Calculated properties

[CHGNet 0.3.0+D3(BJ) (machine-learned potential)] tetragonal Zn₂SSe in P-4m2, (001) in-plane biaxial strain of +1.5%: mean atomic volume = 21.1 Å3/atom
[MACE-MPA-0 (machine-learned potential)] cubic HgMgTm₄S₈ in F-43m (remark: without LO-TO splitting): highest-frequency Γ mode without LO–TO splitting = 320 1/cm
[PBE+U] monoclinic Pt₂CuMn₇O₁₂ in C2: mean atomic volume = 12.7 Å3/atom
[LDA] rhombohedral InScO₃ in R-3: calculated direct band gap = 3.596 eV
[PBE] CuAu-ordered GaAlN2 in P-4m2: lattice parameter a = 3.168 Å, lattice parameter c = 4.462 Å, theoretical density = 4.624 g/cm³, nearest-neighbor distance averaged over all atoms = 1.923 Å, minimum distance from N to its nearest neighbors = 1.907 Å, d_max from N to its first coordination shell = 1.969 Å
[r²SCAN] monoclinic AgCo₃V₄O₁₂ in C2/m: total magnetic moment per atom = 0.10 μB per atom
[PET-OMat-S (machine-learned potential)] trigonal Ga₂PSb in P3m1, in the In₂PSb lattice: lowest zone-center optical phonon frequency (negative if imaginary) = 62.06 1/cm
[SCAN] trigonal AlBNP in P3m1: mean atomic volume = 11.4 Å3/atom
[PBEsol] CoNi2Mn in P2/m: mean density of states in a window of roughly ±0.2 eV centred on E_F = 1.232 states/eV per atom, mean magnitude of the group velocity on the Fermi surface = 2.523 10⁵ m/s, spin polarization near E_F = -9.81 %, max. atomic spin moment m_s = 2.414 μB
[PBE] FePtNi2 in Pmm2, -3% biaxial strain in the (001) plane: mean atomic volume = 12.1 Å3/atom
[LDA] orthorhombic VZrSi₂ in Pmn2₁, sheared by +3.6% between the [001] and [010] axes: nearest-neighbor distance averaged over all atoms = 2.474 Å, minimum distance from Zr to its nearest neighbors = 2.628 Å, d_max from Zr to its first coordination shell = 2.930 Å
[PET-OMAD-S (machine-learned potential)] rhombohedral Bi₃Sb₂Te₅ in R-3m: enthalpy of formation = -0.07 eV per atom
[r²SCAN] Zr3TiO8 in I-42m, +1.5% biaxial strain in the (001) plane: E_strained − E_unstrained = 7.845 meV/atom, average in-plane stress (tensile positive) = 7.418 GPa
[PBE] Ga2Al2P3As in Amm2, -1.2% uniaxial strain along [010]: d_max from Al to its first coordination shell = 2.439 Å, mean transverse strain ε_trans = 0.280 %
[r²SCAN] TiN: mean density of states in a window of roughly ±0.2 eV centred on E_F = 0.406 states/eV per atom, mean magnitude of the group velocity on the Fermi surface = 7.311 10⁵ m/s, G_Hill = 199.1 GPa, modulus of elasticity (Hill average) = 488.0 GPa, elastic constant C11 = 613.9 GPa, elastic constant C12 = 137.5 GPa [expt.: shear modulus = 173 GPa (Brillouin scattering), Young's modulus = 340 GPa, C11 = 631 GPa (cubic), C12 = 165 GPa (cubic)]
[r²SCAN] Cu3Au-type MnPt₃ (remark: without LO-TO splitting): highest-frequency Γ mode without LO–TO splitting = 207 1/cm